gaseous TiOCl2 (name: dichlorooxotitanium) was studied in G0W0@ωB97X-D3(BJ)//ωB97X-D3(BJ) (remark: not checked against measurements), where its ionization energy of occupied level 1, counted from the highest, degenerate levels grouped equals 11.9 eV, its ionization energy of occupied level 2, counted from the highest, degenerate levels grouped equals 12.3 eV, its ionization energy of occupied level 3, counted from the highest, degenerate levels grouped equals 12.4 eV, its ionization energy of occupied level 4, counted from the highest, degenerate levels grouped equals 12.6 eV, its ionization energy of occupied level 5, counted from the highest, degenerate levels grouped equals 12.7 eV and its ionization energy of occupied level 6, counted from the highest, degenerate levels grouped equals 13.6 eV.

Within G0W0@ωB97X-D3(BJ)//ωB97X-D3(BJ), gaseous MoCl2(NCMe)2 (name: bis(acetonitrile)dichloromolybdenum) (remark: not checked against measurements) is found to have an ionization energy of occupied level 1, counted from the highest, degenerate levels grouped of 6.7 eV, an ionization energy of occupied level 2, counted from the highest, degenerate levels grouped of 6.8 eV, an ionization energy of occupied level 3, counted from the highest, degenerate levels grouped of 7.5 eV, an ionization energy of occupied level 4, counted from the highest, degenerate levels grouped of 7.7 eV, an ionization energy of occupied level 5, counted from the highest, degenerate levels grouped of 9.4 eV and an ionization energy of occupied level 6, counted from the highest, degenerate levels grouped of 9.7 eV.

Within G0W0@ωB97X-D3(BJ)//ωB97X-D3(BJ), gaseous SnHF2 (name: difluorohydridotin) (remark: not checked against measurements) is found to have an ionization energy of occupied level 1, counted from the highest, degenerate levels grouped of 10.2 eV, an ionization energy of occupied level 2, counted from the highest, degenerate levels grouped of 13.2 eV, an ionization energy of occupied level 3, counted from the highest, degenerate levels grouped of 13.9 eV, an ionization energy of occupied level 4, counted from the highest, degenerate levels grouped of 14.1 eV, an ionization energy of occupied level 5, counted from the highest, degenerate levels grouped of 14.5 eV and an ionization energy of occupied level 6, counted from the highest, degenerate levels grouped of 14.9 eV.

gaseous BCl2(OH) (name: dichloro(hydroxy)borane) was studied in G0W0@ωB97X-D3(BJ)//ωB97X-D3(BJ), where its ionization energy of occupied level 1, counted from the highest, degenerate levels grouped equals 11.9 eV, its ionization energy of occupied level 2, counted from the highest, degenerate levels grouped equals 12.3 eV, its ionization energy of occupied level 3, counted from the highest, degenerate levels grouped equals 12.7 eV, its ionization energy of occupied level 4, counted from the highest, degenerate levels grouped equals 12.8 eV, its ionization energy of occupied level 5, counted from the highest, degenerate levels grouped equals 13.9 eV and its ionization energy of occupied level 6, counted from the highest, degenerate levels grouped equals 14.9 eV.

gaseous GeMe2(vinyl) (name: dimethyl(vinyl)germanium) was studied in G0W0@ωB97X-D3(BJ)//ωB97X-D3(BJ) (remark: not checked against measurements), where its ionization energy of occupied level 1, counted from the highest, degenerate levels grouped equals 7.3 eV, its ionization energy of occupied level 2, counted from the highest, degenerate levels grouped equals 10.1 eV, its ionization energy of occupied level 3, counted from the highest, degenerate levels grouped equals 10.5 eV, its ionization energy of occupied level 4, counted from the highest, degenerate levels grouped equals 10.7 eV, its ionization energy of occupied level 5, counted from the highest, degenerate levels grouped equals 10.9 eV and its ionization energy of occupied level 6, counted from the highest, degenerate levels grouped equals 13.6 eV.

gaseous SiH(CF3) (name: hydrido(trifluoromethyl)silicon) was studied in G0W0@ωB97X-D3(BJ)//ωB97X-D3(BJ), where its ionization energy of occupied level 1, counted from the highest, degenerate levels grouped equals 10.2 eV, its ionization energy of occupied level 2, counted from the highest, degenerate levels grouped equals 12.4 eV, its ionization energy of occupied level 3, counted from the highest, degenerate levels grouped equals 15.1 eV, its ionization energy of occupied level 4, counted from the highest, degenerate levels grouped equals 15.7 eV, its ionization energy of occupied level 5, counted from the highest, degenerate levels grouped equals 16.5 eV and its ionization energy of occupied level 6, counted from the highest, degenerate levels grouped equals 16.7 eV.

gaseous Mo(OMe)4 (name: tetramethoxomolybdenum) was studied in G0W0@ωB97X-D3(BJ)//ωB97X-D3(BJ) (remark: not checked against measurements; a ground state's spin is unsure), where its ionization energy of occupied level 1, counted from the highest, degenerate levels grouped equals 6.7 eV, its ionization energy of occupied level 2, counted from the highest, degenerate levels grouped equals 10.2 eV, its ionization energy of occupied level 3, counted from the highest, degenerate levels grouped equals 10.5 eV, its ionization energy of occupied level 4, counted from the highest, degenerate levels grouped equals 10.8 eV, its ionization energy of occupied level 5, counted from the highest, degenerate levels grouped equals 11.6 eV and its ionization energy of occupied level 6, counted from the highest, degenerate levels grouped equals 12.1 eV.

gaseous AlEt2 (name: diethylaluminium) was studied in G0W0@ωB97X-D3(BJ)//ωB97X-D3(BJ) (remark: not checked against measurements), where its ionization energy of occupied level 1, counted from the highest, degenerate levels grouped equals 7.2 eV, its ionization energy of occupied level 2, counted from the highest, degenerate levels grouped equals 9.2 eV, its ionization energy of occupied level 3, counted from the highest, degenerate levels grouped equals 9.6 eV, its ionization energy of occupied level 4, counted from the highest, degenerate levels grouped equals 11.4 eV, its ionization energy of occupied level 5, counted from the highest, degenerate levels grouped equals 11.9 eV and its ionization energy of occupied level 6, counted from the highest, degenerate levels grouped equals 12.4 eV.

Within G0W0@ωB97X-D3(BJ)//ωB97X-D3(BJ), gaseous BMe3(PH3) (name: trimethyl(phosphine)boron) is found to have an ionization energy of occupied level 1, counted from the highest, degenerate levels grouped of 10.2 eV, an ionization energy of occupied level 2, counted from the highest, degenerate levels grouped of 10.3 eV, an ionization energy of occupied level 3, counted from the highest, degenerate levels grouped of 12.6 eV, an ionization energy of occupied level 4, counted from the highest, degenerate levels grouped of 12.9 eV, an ionization energy of occupied level 5, counted from the highest, degenerate levels grouped of 13.7 eV and an ionization energy of occupied level 6, counted from the highest, degenerate levels grouped of 14.2 eV.

Within G0W0@ωB97X-D3(BJ)//ωB97X-D3(BJ), gaseous TiCl3(NC4H8) (name: trichloro(pyrrolidino)titanium) (remark: not checked against measurements) is found to have an ionization energy of occupied level 1, counted from the highest, degenerate levels grouped of 9.5 eV, an ionization energy of occupied level 2, counted from the highest, degenerate levels grouped of 11.2 eV, an ionization energy of occupied level 3, counted from the highest, degenerate levels grouped of 11.6 eV, an ionization energy of occupied level 4, counted from the highest, degenerate levels grouped of 11.9 eV, an ionization energy of occupied level 5, counted from the highest, degenerate levels grouped of 12.3 eV and an ionization energy of occupied level 6, counted from the highest, degenerate levels grouped of 12.5 eV.

gaseous MgEt2 (name: diethylmagnesium) was studied in G0W0@ωB97X-D3(BJ)//ωB97X-D3(BJ), where its ionization energy of occupied level 1, counted from the highest, degenerate levels grouped equals 8.3 eV.

Within G0W0@ωB97X-D3(BJ)//ωB97X-D3(BJ), gaseous W(PF3) (name: (trifluorophosphine)tungsten) (remark: not checked against measurements; a ground state's spin is unsure) is found to have an ionization energy of occupied level 1, counted from the highest, degenerate levels grouped of 6.6 eV, an ionization energy of occupied level 2, counted from the highest, degenerate levels grouped of 7.6 eV, an ionization energy of occupied level 3, counted from the highest, degenerate levels grouped of 7.7 eV, an ionization energy of occupied level 4, counted from the highest, degenerate levels grouped of 7.9 eV, an ionization energy of occupied level 5, counted from the highest, degenerate levels grouped of 8.4 eV and an ionization energy of occupied level 6, counted from the highest, degenerate levels grouped of 8.6 eV.